{"formula": "SiTe2", "sg": "P2_1/c, No. 14", "xc": "diffusion Monte Carlo on cohesion (with LDA's fixed nodes, against r2SCAN+rVV10)", "DMC correction to E_coh [eV atom⁻¹]": -0.06}
{"formula": "C2Ca", "sg": "I4/mmm, No. 139", "xc": "diffusion Monte Carlo on cohesion (with LDA's fixed nodes, against r2SCAN)", "DMC correction to E_coh [eV atom⁻¹]": -0.03}
{"formula": "CaI4Li2", "sg": "C2/m, No. 12", "xc": "diffusion Monte Carlo on cohesion (with LDA's fixed nodes, against r2SCAN+rVV10)", "DMC correction to E_coh [eV atom⁻¹]": -0.05}
{"formula": "AlO6SbSr2", "sg": "Fm-3m, No. 225", "xc": "diffusion Monte Carlo on cohesion (with LDA's fixed nodes, against r2SCAN)", "DMC correction to E_coh [eV atom⁻¹]": 0.02}